Al4B2N4AsP [Cm], on the lattice of Ga4B2N4AsP by r2SCAN -> hole effective mass (harmonic mean over directions) 0.414 m0
Ga2Se2Te [I41md], -1% biaxial strain in the (100) plane by MS-PBEl -> hole effective mass (harmonic mean over directions) 0.508 m0, E(ε) − E(0) 1.380 meV per atom, mean in-plane stress (negative in compression) -0.505 GPa
half-Heusler TiPtGe [F-43m], +0.75% uniaxial strain along [110] by LDA -> hole effective mass (harmonic mean over directions) 0.668 m0, E(ε) − E(0) 0.532 meV per atom, axial stress under uniaxial loading (tensile positive) 1.391 GPa
Li3VO4 [P2/c], on the lattice of Li3NbO4 by PBEsol -> hole effective mass (harmonic mean over directions) 1.555 m0